DFT results

r²SCAN gives VRb2OF5 (I4mm) a F 2p orbital occupancy per atom of 5.6 and a barycentre of the filled part of the F 2p band referenced to the valence band edge Ev of -1.74 eV. r2SCAN+rVV10 predicts that CaN2H14B2 (Pbcn) has a B 2p orbital occupancy per atom of 2.9, a barycentre of the filled part of the B 2p band referenced to the valence band edge Ev of -1.22 eV, a N 2p orbital occupancy per atom of 4.4, a barycentre of the filled part of the N 2p band referenced to the valence band edge Ev of -3.57 eV, a H 1s orbital occupancy per atom of 0.8 and a barycentre of the filled part of the H 1s band referenced to the valence band edge Ev of -3.18 eV. r²SCAN gives Au2IrBa5 (C2/c) a Ba 5p orbital occupancy per atom of 6.0, a centre of gravity of the occupied Ba 5p states with respect to the Fermi energy of -14.09 eV, an Ir 5d orbital occupancy per atom of 8.9, a centre of gravity of the occupied Ir 5d states with respect to the Fermi energy of -1.72 eV, an Au 5d orbital occupancy per atom of 9.9 and a centre of gravity of the occupied Au 5d states with respect to the Fermi energy of -4.52 eV. r²SCAN gives AuNi2Y2 (P4/mbm) an Y 4d orbital occupancy per atom of 2.2, a centre of gravity of the occupied Y 4d states with respect to the Fermi energy of -2.48 eV, a Ni 3d orbital occupancy per atom of 8.9, a centre of gravity of the occupied Ni 3d states with respect to the Fermi energy of -1.84 eV, an Au 5d orbital occupancy per atom of 9.6 and a centre of gravity of the occupied Au 5d states with respect to the Fermi energy of -4.89 eV.